Simulation summary

AgCl$_6$Cs$_2$Rh [Fm$\bar{3}$m] | a fit to the RPA's screening (on r2SCAN's bands) | screening parameter μ 1.25 Å⁻¹
CaCdB2O5 [Pc] | a fit to the RPA's screening (on r2SCAN's bands) | screening parameter μ 1.44 Å⁻¹